First-principles data

Crystal & Symmetry & System & Theory & Remark & Result & expt. \\
\hline
CuHg2AlS4 & I-4 & gap: HSE06, wavelength: 589, thickness: 500 & r2SCAN with independent particles and HSE06's gap, at long wavelengths & - & independent-particle refractive index in the long-wavelength limit 2.68; Δn(ω→0) in the IPA 0.100 & - \\
Ba2ZnP2 & Ibam, No. 72 & - & DFT-HSE06 & - & computed electronic band gap 1.21 eV & - \\
Ho8Cr7SbO32 & I222, No. 23 & - & r2SCAN+U & - & shear modulus 53 GPa; elastic modulus (E) 142 GPa & - \\
Ca2PbO4 & Pbam & - & DFT-r2SCAN & - & ΔEf -2.36 eV per atom & - \\
ordered Ba0.5Sr0.5O & I41/amd, No. 141 & - & DFT-r2SCAN & - & mass per unit volume 5.54 g/cm^3; formation energy with respect to competing phases 29 meV per atom; atomization energy per atom 5.22 eV per atom & - \\
In5Sn6 & C2/m, No. 12 & (010)-oriented surface & RPBE & - & surface energy per unit area 0.23 J m-2 & - \\
BeSnSb2 & I-42d, No. 122 & spin-unpolarized & r2SCAN+rVV10 & - & ΔEf -0.03 eV per atom & - \\
Fe4Al & I4/m, No. 87 & - & DFT-r2SCAN & - & mass per unit volume 6.83 g/cm^3; formation energy with respect to competing phases 68 meV per atom; atomization energy per atom 4.54 eV per atom; DOS at the Fermi level 0.64 per eV per atom & - \\
Ta5Ru6Rh & Immm & dilute W solute & DFT-r2SCAN & - & tungsten heat of solution -0.12 eV; solution energy of W referenced to its chemical potential at saturation -0.12 eV; ΔV_rel(W) 1.8 Å^3 & - \\
MgBe2Se3 & Cmc21, No. 36 & - & r2SCAN+rVV10 & - & mass per unit volume 3.92 g/cm^3; formation energy with respect to competing phases 37 meV per atom; atomization energy per atom 4.03 eV per atom & - \\
ZnInGaTe4 & I-4, No. 82 & neutral point defect V_Zn, Zn-rich growth conditions & r2SCAN+rVV10 & - & E_form 2.42 eV & - \\
ErBiO3 & Ibca, No. 73 & - & r2SCAN+rVV10 & - & mean atomic volume 15.6 A^3/atom & - \\
Ag2CdSiTe4 & I-4, No. 82 & - & DFT-r2SCAN & - & K0 44 GPa & - \\
Hf6Fe16Si7 & Fm-3m, No. 225 & - & DFT-r2SCAN & - & largest local moment 2.40 μ_B; magnetic polarization J 0.00 T; absolute value of the spin polarization at EF 0.00 %; energy change from FM to the most stable non-FM ordering -18 meV per magnetic atom & - \\
MgSnN2 & Pna21 & interstitial Li & DFT-r2SCAN & may include the filling of a band & binding energy of an extra lithium atom to the host lattice -0.81 eV; insertion voltage for a single Li atom -0.81 V & - \\
Hf2Al3 & Fdd2, No. 43 & - & DFT-r2SCAN & - & mass per unit volume 8.12 g/cm^3; formation energy with respect to competing phases 20 meV per atom; atomization energy per atom 5.22 eV per atom; DOS at the Fermi level 0.45 per eV per atom & density = 8.036 g/cm³ (X-ray) \\
Tl3AgTe2 & P21/c, No. 14 & (111)-oriented surface & r2SCAN+rVV10 & - & surface energy per unit area 0.36 J m-2 & - \\
AgCd2InS4 & I-42m, No. 121 & - & DFT-r2SCAN & - & donor level depth EC − ED (hydrogenic model) 24.6 meV; effective donor Bohr radius aD 31.3 Å; ε_static (point-charge screening) 9.3 & - \\
HgGa2Se2 & R-3m, No. 166 & - & rev-vdW-DF2 & - & mean atomic volume 27.4 A^3/atom & - \\
NbO2 (niobium dioxide) & P21/c, No. 14 & (011)-oriented surface & DFT-r2SCAN & - & surface energy per unit area 1.12 J m-2 & - \\
K2O2 (potassium peroxide) & Cmce, No. 64 & spin-unpolarized & DFT-r2SCAN & - & mass per unit volume 2.43 g/cm^3; atomization energy per atom 3.03 eV per atom & K2O2 (Cmce): density = 2.4 g/cm³ \\
NiIrGe2 & P21/m & (102) surface, no spin & DFT-r2SCAN & - & surface energy per unit area 1.62 J m-2 & - \\
Li3Zn2SbO6 & C2/m, No. 12 & - & DFT-HSE06 & - & mean atomic volume 9.6 A^3/atom & - \\
CuInSnSe4 & I-4, No. 82 & point defect Cd_i & r2SCAN, against HSE06's band edges & - & EC − ED 0.19 eV; deepest defect level measured from the nearest band edge 0.19 eV & - \\
La5Pb4 & Pnma, No. 62 & - & DFT-r2SCAN & - & mass per unit volume 8.08 g/cm^3; formation energy with respect to competing phases 2 meV per atom; atomization energy per atom 4.27 eV per atom; DOS at the Fermi level 0.37 per eV per atom & - \\
LaIr3Ga2 & P6/mmm & - & DFT-r2SCAN & - & net spin moment 0.00 μ_B/atom & - \\
MgZrN2 & R-3m, No. 166 & (10-14)-oriented surface & DFT-r2SCAN & - & surface energy per unit area 1.27 J m-2 & - \\
Ac3Pt5 & P-62m & (10-10) surface & DFT-r2SCAN & - & work function Φ 3.03 eV & - \\
InAl2Sb3 & Cc & - & r2SCAN+rVV10 & - & mass per unit volume 4.80 g/cm^3; formation energy with respect to competing phases 1 meV per atom; atomization energy per atom 3.31 eV per atom & - \\
SrCu4Al6 & P-6m2, No. 187 & - & DFT-r2SCAN & - & shear modulus 59 GPa; elastic modulus (E) 146 GPa & - \\
CaSnBr4 & C2/m & - & G₀W₀@r2SCAN (with r2SCAN's spin-orbit coupling added) & - & computed direct QP gap (G₀W₀+SOC) 4.28 eV; computed G0W0+SOC direct–fundamental gap difference 0.11 eV & - \\
Bi2O2Se (bismuth oxyselenide) & I4/mmm, No. 139 & - & optB86b-vdW & - & mass per unit volume 9.41 g/cm^3; formation energy with respect to competing phases -63 meV per atom & - \\